First-principles data

formula  case  functional  remark  change in electron Schottky barrier height on polarization reversal (P away from minus toward the electrode) [eV]
a shorted capacitor of polar (Pca21) Hf0.5Zr0.5O2 (001) between Mo(110) electrodes  8 cation planes thick, ordered alloy, bcc Mo strained to fit the film, abrupt single-domain model, polarization counted from cubic fluorite, with Ti in place of the metal of the electrode's first plane at its top interface, at the bottom electrode  TASK on r²SCAN+rVV10 geometries  the same calculation in r2SCAN+rVV10 missed its lab check; a band edge is near the Fermi level in r2SCAN+rVV10, so carriers may spill into the film; electrons in the film probably pin an interface's barrier; includes any change in the interface's bonding  -0.19